First-principles data

HISS predicts that the (11-20) surface of BaMgAsH in P3m1 (9.0 Å film) has a calculated lowest direct band-gap energy E_dir of 2.791 eV.
DFT (r2SCAN) predicts that the (010) surface of CoNiGe2 in Pmn21 (5.3 Å film) has a surface energy of 2.3 J m⁻².